Computed values

According to DFT-r2SCAN, V5Ni [Cmmm, orthorhombic] (at 3 GPa) has a volume per atom of 13 Å³/atom.
According to HSEsol, Pt3Au2Cu [P-3m1, trigonal] has a frequency of the lowest Γ-point optical mode (negative values denote imaginary frequencies) of 32.25 cm^-1.
At the HSE12 level, ordered Sc2In0.5Al0.5 [P-6m2, hexagonal] shows a frequency of the lowest Γ-point optical mode (negative values denote imaginary frequencies) of 83.98 cm^-1.
According to HSEsol, LaAu4Sn [P6/mmm, hexagonal] has a volume per atom of 22 Å³/atom.
According to PET-OMat-S (machine-learned potential), Ti2TaMoNb2C6 [C2, monoclinic] has an arithmetic mean of the Voigt and Reuss shear moduli of 177.5 GPa, a Hill-averaged Young's modulus of 442.0 GPa, a highest Γ-point phonon frequency of the simulation cell of 700.5 cm^-1, a ν_VRH of 0.245, a speed of sound (longitudinal, polycrystalline) of 8.073 km/s and a transverse elastic wave velocity in the polycrystal of 4.690 km/s.
According to DFT-HSE06, VNi6Bi [P4/mmm, tetragonal] (-2% equibiaxial strain in (001)) has a computed band gap Eg of 0.0 eV.
According to DFT-PBEsol, CsBiN [C2/m, monoclinic] has a volume per atom of 36 Å³/atom.
According to DFT-HSE06, BeCdO2 [I-42d] (at 6 GPa) has a computed band gap Eg of 3.0 eV.
At the rSCAN level, As4SeS3Cl4 [Cm, monoclinic] shows an electron effective mass m* of 0.52 m_e.
At the rMS-RPBEl level, Ga3PSb2 [I-4m2] (at 1 GPa) (remark: doubtful: the cell isn't fully relaxed) shows a volume per atom of 26 Å³/atom.
According to PET-MAD-S 1.6 (machine-learned potential), Cd3Zn2STe4 [Cm, monoclinic] has an arithmetic mean of the Voigt and Reuss shear moduli of 17.43 GPa, a Hill-averaged Young's modulus of 46.23 GPa, a ν_VRH of 0.326, a speed of sound (longitudinal, polycrystalline) of 3.491 km/s, a transverse elastic wave velocity in the polycrystal of 1.773 km/s and a θD from the mean sound velocity of 189.8 K.
According to PBEsol+DMFT, Nb2FeZn3 [R-3m, rhombohedral] has a maximum dynamically screened moment of a d shell in the paramagnetic state of 1.161 μB, a maximum equal-time d-shell moment of 2.049 μB and a quasiparticle mass enhancement of 1.815.
According to MACE-MPA-0 (machine-learned potential), Ca4Co2NiPtN4 [Fmmm, orthorhombic] has a bulk modulus of 102 GPa.
According to DFT-r2SCAN, TaWRu3 [Cmcm, orthorhombic] (remark: without LO-TO splitting) has a highest-frequency Γ mode without LO–TO splitting of 255 cm^-1.
According to DFT-r2SCAN, CdCN2 [R-3m] (+1.5% uniaxial strain along [11-20], other dimensions held) has a ⟨dNN⟩ of 1.515 Å, a min. C–1NN distance of 1.229 Å and a maximum first-shell bond length around carbon of 1.229 Å.
At the DFT-r2SCAN level, TaZrMo2P4 [Pmm2, orthorhombic] shows an electron-phonon interaction constant lambda of 0.269 and an electronic mean free path at T = 300 K of 7.746 nm.